a-InGaZnO4 at a low density of 5.24 g/cm³, O atom (bonded to 1 Ga and 2 Zn; 3.33 Å from the defect) at an O vacancy holding one H (charge +1; as H on metal; the missing O was bonded to 2 Ga and 2 Zn; nearest metals Ga at 1.8 Å, Ga at 1.9 Å, Zn at 2.6 Å, Zn at 3.3 Å and Zn at 3.6 Å) by r2SCAN meta-GGA (remark: not checked against measurements; a learned potential made the glass; without the cell's charged background, about 0.2 eV higher per unit of positive charge; with the core hole its sign may differ) => initial-state O 1s core-level binding energy shift relative to the O average in the defect-free film -0.35 eV, defect-induced initial-state shift in the O 1s binding energy of the same atom 0.16 eV